Simulation summary

| crystal | symmetry | case | method | remark | result |
|---|---|---|---|---|---|
| monoclinic Al7BN8 | Cm | Fe replacing Al (Fe_Al), ordered alloy, 4b site with 4 N nearest neighbors at an average distance of 1.90 Å, under the growth conditions most favorable for the defect, Δμ_Fe = 0 eV and Δμ_Al = -2.23 eV relative to the elemental phases | r²SCAN with HSE06 band edges | the host itself is unstable; the chemical potentials are unsure; not checked against measurements | formation energy with Fermi level at valence band top (charge +2) -0.86 eV; formation energy with Fermi level at valence band top (charge +1) 0.17 eV; formation energy with Fermi level at valence band top (charge 0) 1.24 eV; formation energy with Fermi level at valence band top (charge -1) 4.50 eV; formation energy with Fermi level at valence band top (charge -2) 9.13 eV; formation energy with Fermi level in mid gap 1.24 eV |
| clean Al(111) surface | - | surface Al atom (bonded to 9 Al, and to F of the adsorbate; 0.2 Å above the adsorbate-free surface's top heavy atom; one of 2 alike) beside the adsorbed product of the step WF5* → WF4* + F* (earlier: WF6 dissociates at its bond to F), coverage 0.91 × 10¹⁴ cm⁻² | r²SCAN on r²SCAN+rVV10 geometries | not fully relaxed in its magnetic state; may be in another magnetic state; the product may have lower forms | Bader charge of Al (ground state) 0.81 e; Bader charge of Al (with the core hole, counting its charge) -0.51 e; range of the initial-state Al 2p3/2 shifts over the like atoms (highest less lowest) 0.16 eV |
| cubic Y2O3 | Ia-3 | Ca-Ca pair (Ca_Y–Ca_Y), charge -1, spin 1/2, on the Y site with 6 O at a mean 2.28 Å and the Y site with 6 O at a mean 2.28 Å, about C1 symmetry, nucleus: O with 2 Y at 2.29 to 2.32 Å and 2 Ca at 2.49 to 2.63 Å, with the most spin | HSE06 | this charge is never the stable one | isotropic ¹⁷O hyperfine coupling a -37.9 MHz; axial ¹⁷O hyperfine coupling b (A∥ = a + 2b) -122 MHz; quadrupole coupling eQVzz/h of ¹⁷O -15.5 MHz; field-gradient asymmetry η 0.04; net spin on the atom (in its Voronoi cell) 0.844 electrons; net s spin on the atom (in its PAW sphere) 0.011 electrons |
| As vacancy near the interface of pseudomorphic Al0.25Ga0.75As on GaAs(001) | - | 3.5 Å into the GaAs from interface 1, at a site bonded to 4 Ga, Fermi level at the VBM of GaAs, against grey As | r2SCAN | one site in one model; not checked against measurements | formation energy (charge +3) 3.82 eV; formation energy (charge +2) 3.65 eV; formation energy (charge +1) 3.25 eV; formation energy (charge 0) 3.74 eV; formation energy (charge -1) 4.16 eV |
| InGaZnO4 (amorphous, low density, 4.75 g/cm³) | - | hydroxyl's O at interstitial H (charge +1) | LAK with a full core hole on r²SCAN geometries | such values missed their lab check; a learned potential made the glass; some sites aren't minima in HSE06; some sites include a lasting rearrangement of the glass | shift of the centroid of the O K-edge absorption (relative to the same atom without the defect, mean over the 3 sites where it's bonded to 2 In and 1 Ga) 1.12 eV; shift of the centroid of the O K-edge absorption (relative to the same atom without the defect, mean over the 3 sites where it's bonded to 3 In) 1.02 eV; shift of the centroid of the O K-edge absorption (relative to the same atom without the defect, mean over the 3 sites where it's bonded to 1 In and 1 Ga) 0.92 eV; shift of the centroid of the O K-edge absorption (relative to the same atom without the defect, mean over the 4 sites where it's bonded to 1 In, 1 Ga and 1 Zn) 0.79 eV; shift of the centroid of the O K-edge absorption (relative to the same atom without the defect, mean over the 7 sites where it's bonded to 1 In and 2 Zn) 0.86 eV |
| the reactant complex of the gas-phase protolysis Nb(CH3)3Cl2 + N2H4 → Nb(NH2NH)(CH3)2Cl2 + CH4 | - | singlet | ωB97X-D3(BJ) | - | entropy at 298 K and 1 bar relative to the separated reactants -205.2 J/(mol K); total Hirshfeld charge on the first reactant's atoms -0.41 e |
| thermal ALD of HfSi on HfSi(210) with Si termination (lattice axes b < c < a), HfI4 then SiHCl3 then H2 | - | doses: 10 Pa for 2 s then 100 Pa for 10 s then 100 Pa for 10 s, with 5 s purges | a mean-field microkinetic model on r²SCAN+rVV10//rev-vdW-DF2 (worse than guessing on published processes) | this model missed its lab check; some by-products' volatility is assumed; no growth of HfSi; that may be false, as this functional puts deposition too far uphill | net Hf growth per cycle (100 °C) 0.00 atoms/nm²; net Si growth per cycle (100 °C) 0.00 atoms/nm² |
| amorphous In-Ga-Zn oxide (In:Ga:Zn = 3:2:1) | - | O vacancy with one H 3.1 Å away (charge 0; as H on metal; the missing O was bonded to 2 In and 2 Ga; the metals nearest to the vacant site are Zn at 2.2 Å, In at 2.2 Å, In at 2.3 Å, In at 2.5 Å and Ga at 3.6 Å) | HSE06 | not checked against measurements; a learned potential made the glass; a separate and much higher structure than the next lower charge's; it may ionize in a larger cell | energy relative to the mean of the two neighbouring charge states (positive if this form is never stable) 2.15 eV |
| GaAs | - | vacancy-Be pair (Va_Ga–Be_Ga), net magnetization 2 μB (q = -2), 1 μB (q = -3) | DD-r²SCAN | the pair isn't bound at some charges; such values missed their lab check | effective phonon energy (charge -2, along the -2/-3 configuration coordinate) 11 meV; relaxation energy (charge -3, from the geometry of charge -2) 0.21 eV; Huang Rhys factor (charge -3, from the geometry of charge -2) 15; effective phonon energy (charge -3, along the -2/-3 configuration coordinate) 13 meV; emission width at 0 K (electron capture at charge -2) 0.14 eV |
| surface reaction CH3CH(CH3)OH* → CH3CH(CH3)O* + H* over Rh(111) at a Me-amd coverage of 2.5 per nm² | - | 1.57 nm² cell, Me-amd: N,N'-dimethylacetamidinate | harmonic transition-state theory on optB88-vdW//rev-vdW-DF2 | the same calculation in rev-vdW-DF2 missed its lab check on clean surfaces' barriers; may be too fast, as any rise to the separated fragments isn't counted | log10 of the forward rate constant in s⁻¹ (200 °C) 5.8; log10 of the forward rate constant in s⁻¹ (300 °C) 6.9; log10 of the forward rate constant in s⁻¹ (400 °C) 7.6 |
| amorphous In-Ga-Zn-O (In:Ga:Zn = 5:1:3) | - | In atom (bonded to 5 O; 3.86 Å from the defect) at interstitial H (charge -1; as H on metal; nearest metals Zn at 1.7 Å, In at 1.9 Å, Zn at 2.5 Å, Ga at 2.9 Å and In at 3.2 Å) | r2SCAN | not checked against measurements; a learned potential made the glass; usually not the lowest form at this charge; without the cell's charged background, about 0.2 eV higher per unit of positive charge; with the core hole its sign may differ | initial-state In 1s binding-energy shift (relative to its element's mean in the defect-free film) -0.15 eV; initial-state In 1s binding-energy shift (relative to the same atom without the defect) -0.32 eV |
| alpha-Al2O3 | R-3c | Te on O's site, net spin 1 μB at charge +5 and 0 μB at charge +4, in a metastable form at charge +4 | r2SCAN | it has rearranged away from the named sites; an unsure charge correction; such barriers missed their lab check, and real ones can be far lower | classical capture barrier from the configuration-coordinate curves (hole capture at charge +4) 0.00 eV; Marcus capture barrier (hole capture at charge +4) 0.00 eV |